First-principles data

Calculations on SrIrGe2Si (I4mm) with r²SCAN yield a wavelength (dip in reflectance) of 460 nm and a reflectance (dip in reflectance) of 41 %. With r²SCAN, we obtain for Co2ZrSc (P4/mmm, #123) a field gradient Vzz (Sc) of 0.40 ×10²¹ V/m², a field gradient's asymmetry (Sc) of 0.00, a quadrupole coupling size (Sc) of 2.13 MHz, a highest NQR line (Sc) of 0.456 MHz, a field gradient Vzz (Zr) of -0.76 ×10²¹ V/m² and a field gradient's asymmetry (Zr) of 0.00. Calculations on PrBi2O4I (P4/mmm) with r²SCAN yield a bulk modulus of 68 GPa. Calculations on Zn2Au7Ag (I4/mmm, #139) with r²SCAN yield a volume of 18.1 Å³/atom.